[RPBE//rev-vdW-DF2] elementary step SiBrCl* → SiCl* + Br* on the Si-terminated (210) surface of TiSi (cell with b < c < a) (remark: not checked against measurements): reaction energy with each species adsorbed separately = -0.04 eV
[r²SCAN+rVV10//rev-vdW-DF2] CH₃C(CH₃)NCCH* → CH₃C(CH₃)N* + CHC* on Co/Si-terminated CoSi(100) (remark: not checked against measurements; the slab's lower magnetic state isn't used): reaction energy with each species adsorbed separately = -0.38 eV